{"compound": "Cu2MgIn2S5 (71-2)", "space_group": "Cm, No. 8", "method": "DFT (r2SCAN)", "γ_surf [J m-2]": 0.6}